We ran r2SCAN on Nb on the Zr site (13-fold site) in AgZn2Zr3 (#123) (substituted fraction x = 1/12) and found that its near-Fermi-level density of states (DOS, window half-width ≈ 0.4 eV) is 0.838 states/eV per atom.
When a neutral Al-on-Ni antisite defect in Al5NiPt3 (#156) (36-atom supercell) is calculated with HSE06, the near-Fermi-level density of states (DOS, window half-width ≈ 0.4 eV) is 0.355 states/eV per atom.
When AlFe9Si6 (#1) (mid pair) is calculated with PBEsol, the near-Fermi-level density of states (DOS, window half-width ≈ 0.4 eV) is 0.792 states/eV per atom, the spin polarization P close to the Fermi level is -25.77 % and the maximum local spin moment is 1.749 μ_B.
When Cu substituting for Co (next to 4 Co and 8 Pt) in FeCo3Pt4 (I4/mmm) (1 in 12) is calculated with r2SCAN, the near-Fermi-level density of states (DOS, window half-width ≈ 0.4 eV) is 0.641 states/eV per atom, the spin polarization P close to the Fermi level is -53.43 %, the net spin magnetisation per cell is 40.77 μ_B and the maximum local spin moment is 3.291 μ_B.
We ran r2SCAN on Mo on the Ni site in Cu3Au-type MnNi3 (x_Mo = 4.17%) (remark: doubtful: the average over energy may be far from the value at the Fermi level itself, and can even change the other way) and found that its near-Fermi-level density of states (DOS, window half-width ≈ 0.4 eV) is 0.647 states/eV per atom and its spin polarization P close to the Fermi level is -28.94 %.
We ran optB88-vdW on a neutral vacancy on the Mn sublattice (site 2 of 2) in CoIrMn6 (#187) (24-atom supercell) and found that its near-Fermi-level density of states (DOS, window half-width ≈ 0.4 eV) is 1.243 states/eV per atom.
We ran r2SCAN on Pd on the Ge site in CuAl2-type iron digermanide (substituted fraction x = 1/16) and found that its near-Fermi-level density of states (DOS, window half-width ≈ 0.4 eV) is 0.463 states/eV per atom, its spin polarization P close to the Fermi level is -19.67 %, its net spin magnetisation per cell is 14.01 μ_B and its maximum local spin moment is 2.081 μ_B.
We ran r2SCAN+D3(BJ) on a neutral Ag-on-Pd antisite defect in AgPd2Zn (#123) (32-atom supercell) and found that its near-Fermi-level density of states (DOS, window half-width ≈ 0.4 eV) is 0.233 states/eV per atom.
We ran MVS on Pb substituting for Pd in PdSe2 (Pa-3) (1 in 8) and found that its near-Fermi-level density of states (DOS, window half-width ≈ 0.4 eV) is 0.563 states/eV per atom.
We ran HSE06 on Al6As4GaP3 (#12) and found that its near-Fermi-level density of states (DOS, window half-width ≈ 0.4 eV) is 0.304 states/eV per atom.
We ran PBEsol on a neutral Pd interstitial in PdAu2Sn2 (C2/c) (30-atom cell) and found that its near-Fermi-level density of states (DOS, window half-width ≈ 0.4 eV) is 0.348 states/eV per atom.
We ran WC on ScTi3 (#194) and found that its near-Fermi-level density of states (DOS, window half-width ≈ 0.4 eV) is 1.293 states/eV per atom.
We ran PBEsol on C3Ta2Y2 (#2) and found that its near-Fermi-level density of states (DOS, window half-width ≈ 0.4 eV) is 0.441 states/eV per atom.
We ran HSE06 on MoNi2Si3 (R3m) and found that its near-Fermi-level density of states (DOS, window half-width ≈ 0.4 eV) is 0.322 states/eV per atom.
When Ga2La4Ru (#1) is calculated with r2SCAN, the near-Fermi-level density of states (DOS, window half-width ≈ 0.4 eV) is 0.786 states/eV per atom.
When ordered Ta0.5Nb0.5S2 (#109) is calculated with MS1, the near-Fermi-level density of states (DOS, window half-width ≈ 0.4 eV) is 0.500 states/eV per atom.
When Ag on the In site in CoInRhSc (#216) (substituted fraction x = 1/8) is calculated with r2SCAN, the near-Fermi-level density of states (DOS, window half-width ≈ 0.4 eV) is 0.412 states/eV per atom.
We ran TASK on Ca2Ga3Ir4Sn (#115) and found that its near-Fermi-level density of states (DOS, window half-width ≈ 0.4 eV) is 0.356 states/eV per atom.
When Mg3Y3PdCuGa (P3) is calculated with TASK, the near-Fermi-level density of states (DOS, window half-width ≈ 0.4 eV) is 0.628 states/eV per atom.
When NiPtBi2O8 (P2/m) is calculated with r2SCAN+rVV10, the near-Fermi-level density of states (DOS, window half-width ≈ 0.4 eV) is 0.161 states/eV per atom, the spin polarization P close to the Fermi level is -4.36 % and the maximum local spin moment is 1.574 μ_B.
We ran PBEsol on Ni4Si4Ti2Zr (#71) and found that its near-Fermi-level density of states (DOS, window half-width ≈ 0.4 eV) is 0.523 states/eV per atom and its ΔE_mix vs. Immm Ti3Ni4Si4 and Immm Zr3Ni4Si4 is -24.09 meV/atom.
We ran r2SCAN on Ba2CoGa4Ni (#2) and found that its near-Fermi-level density of states (DOS, window half-width ≈ 0.4 eV) is 0.648 states/eV per atom and its ΔE_mix vs. Cmcm BaNiGa2 and Cmcm BaCoGa2 is -1.202 meV/atom.
We ran r2SCAN on a neutral Ir vacancy (5-fold site) in Zr2Ir3PtSi4 (P-4m2) (40-atom cell) and found that its near-Fermi-level density of states (DOS, window half-width ≈ 0.4 eV) is 0.350 states/eV per atom.
We ran HSE03 on Ge2Ni7PdSi6 (#6) and found that its near-Fermi-level density of states (DOS, window half-width ≈ 0.4 eV) is 0.236 states/eV per atom.
When Li substituting for Ti (15-fold site) in Ti5Si3 (P63/mcm) (1 in 20) is calculated with r2SCAN, the near-Fermi-level density of states (DOS, window half-width ≈ 0.4 eV) is 0.626 states/eV per atom.
When a neutral vacancy on the In sublattice (site 1 of 7) in AsIn7N6 (#1) (28-atom supercell) is calculated with LDA, the near-Fermi-level density of states (DOS, window half-width ≈ 0.4 eV) is 0.104 states/eV per atom.
We ran vdW-DF2 on A15 Nb3Pt and found that its near-Fermi-level density of states (DOS, window half-width ≈ 0.4 eV) is 1.139 states/eV per atom.
When Pd3V (#221) is calculated with optB88-vdW+SOC, the near-Fermi-level density of states (DOS, window half-width ≈ 0.4 eV) is 1.020 states/eV per atom, the maximum local spin moment is 1.277 μ_B and the maximum magnitude of the site-projected orbital moment is 0.026 μ_B.
We ran mBEEF on Sn on the Mg site in MgPd2Y (#123) (substituted fraction x = 1/8) and found that its near-Fermi-level density of states (DOS, window half-width ≈ 0.4 eV) is 0.404 states/eV per atom.
We ran PBEsol on Li on the Cr site in L12 CrPt3 (#221) (substituted fraction x = 1/8) and found that its near-Fermi-level density of states (DOS, window half-width ≈ 0.4 eV) is 1.067 states/eV per atom, its spin polarization P close to the Fermi level is 55.45 %, its net spin magnetisation per cell is 17.03 μ_B and its maximum local spin moment is 2.667 μ_B.
When Al substituting for Sn (9-fold site) in Ba3In2Sn3 (P21/m) (1 in 12) is calculated with PBEsol, the near-Fermi-level density of states (DOS, window half-width ≈ 0.4 eV) is 0.451 states/eV per atom.
When Ag on the Pd site (next to 12 Pd) in CoPd3 (#123) (substituted fraction x = 1/24) is calculated with r2SCAN (remark: doubtful: the cells may be in different spin or electronic states, so their differences needn't come from the stated change), the near-Fermi-level density of states (DOS, window half-width ≈ 0.4 eV) is 0.856 states/eV per atom, the spin polarization P close to the Fermi level is -53.78 %, the net spin magnetisation per cell is 24.35 μ_B and the maximum local spin moment is 2.329 μ_B.